Calculations on a C atom (bonded to 3 H and N; one of 8 alike) of intact adsorbed Sn(NMe2)4 on α-cristobalite SiO2(101) at a surface fluorine coverage of 4.9 nm⁻² (θ = 0.61 nm⁻²) with HSE06 ΔSCF on r2SCAN+rVV10 geometries (remark: not checked against measurements) yield a XPS chemical shift of C 1s relative to carbon bonded to 3 H and N in gaseous tetrakis(dimethylamino)tin of 0.83 eV. With HSE06 ΔSCF on r2SCAN geometries, we obtain for a Ta–C defect pair (Ta_Hf–C_O) in m-HfO2 (charge +3, on the O site with 3 Hf at 2.04 to 2.14 Å, atom: C with 2 O at 1.52 Å, 1 Ta at 2.03 Å and 2 Hf at 2.37 to 2.80 Å, part of the defect) (remark: such values missed their lab check) a C 1s BE shift referenced to the C_i defect with charge +4 of -5.72 eV. Calculations on a C atom (bonded to H and 2 C) of intact adsorbed Pt(MeCp)Me3 on 0.25 ML O(hcp)/Ru(0001)-(2×2) (θ = 0.99 nm⁻²) with r2SCAN ΔSCF on r2SCAN+rVV10 geometries (remark: not checked against measurements; partly dissociated, with a bond stretched by over 18%) yield a core-level C 1s binding-energy shift (relative to C bonded to H, 2 C and Pt in gaseous Pt(MeCp)Me3, 1.43, 1.43 and 2.33 Å from its heavy neighbours, after adding the adsorbate-free surface's work function) of -1.51 eV, an initial-state part of the C 1s shift (relative to C bonded to H, 2 C and Pt in gaseous Pt(MeCp)Me3, 1.43, 1.43 and 2.33 Å from its heavy neighbours, after adding the adsorbate-free surface's work function) of 0.67 eV and a final-state (screening) part of the C 1s shift (relative to C bonded to H, 2 C and Pt in gaseous Pt(MeCp)Me3, 1.43, 1.43 and 2.33 Å from its heavy neighbours, after adding the adsorbate-free surface's work function) of -2.18 eV. With PBEsol ΔSCF on r2SCAN+rVV10 geometries, we obtain for a C atom (in C3H10NSi; bonded to 3 H and Si; one of 3 alike) of reacted SiMe3(NHSiMe3) (split into C3H9Si (on O) and C3H10NSi (on Zr)) on bare monoclinic ZrO2(-111) (coverage 0.75 per nm²) (remark: not checked against measurements; other products may be lower) a core-level C 1s binding-energy shift (relative to C bonded to 3 H and Si in gaseous SiMe3(NHSiMe3)) of -0.49 eV.